Calculated properties

PET-OMat-S (machine-learned potential) predicts that Au4Al5Sn3 (P-42m, tetragonal) has an average volume per atom of 21 A^3/atom.